Calculated properties

crystal & symmetry & case & theory & remark & isotropic hyperfine parameter a(⁶⁹Ga) [MHz] & dipolar hyperfine coupling T(⁶⁹Ga) (A∥ = A_iso + 2T) [MHz] \\
\hline
beta-Ga2O3 & C2/m & Zn on Ga's site, charge +1, spin 1, on the Ga site with 4 O at a mean 1.84 Å, about Cs symmetry, nucleus: Ga with 4 O at 1.82 to 1.87 Å, 3.22 Å from the atom with the most spin, mean of 2 alike & HSE06 & the isotropic part lacks core polarization & -13.7 & 0.28 \\
wurtzite GaN & P63mc & N on Ga's site, charge -1, spin 1/2, about Cs symmetry, nucleus: Ga with 4 N at 1.91 to 1.98 Å, 3.0 Å from the atom with the most spin, mean of 2 alike & PBEsol on HSE06 geometries & the isotropic part lacks core polarization & 73.9 & 4.75 \\